DFT results

Within r2SCAN, strontium orthoplumbate (001) in Pbam is found to have a surface energy of 0.98 J/m2.
rock salt yttrium monocarbide (311) was studied in r2SCAN, where its surface energy equals 0.61 J/m2.
Within r2SCAN, β-yttrium pyrosilicate (132) is found to have a surface energy of 1.25 J/m2.
Within r2SCAN, RhEu₂H₆ (331) in Fm3̄m is found to have a surface energy of 0.68 J/m2.